Task: estimate the DFT (PBEsol) result for YAuO2 (R-3m).
Answer: C13 100.9 GPa, C33 291.9 GPa, C44 8.68 GPa and Poisson's ratio (Voigt–Reuss–Hill average) 0.395

Task: estimate the hybrid DFT (HSE06) result for BaCu2 (P6/mmm).
Answer: C13 23.67 GPa, C33 47.08 GPa, C44 20.54 GPa, Poisson's ratio (Voigt–Reuss–Hill average) 0.273, polycrystalline longitudinal elastic wave velocity v<sub>l</sub> 3.233 km s⁻¹ and transverse sound velocity v<sub>t</sub> of the polycrystalline aggregate 1.807 km s⁻¹